A neutral Ir<sub>Co</sub> center in tetragonal ScIrCoB<sub>2</sub> (I-4m2) (25-atom simulation cell) was studied in HSE12s, where its D(E) averaged from about 0.4 eV below to about 0.4 eV above E<sub>F</sub> equals 0.312 states/eV per atom.

Within r²SCAN+D3(BJ)-ATM+SOC, Ti6AlAs2 (P-62m) is found to have a D(E) averaged from about 0.4 eV below to about 0.4 eV above E<sub>F</sub> of 0.527 states/eV per atom.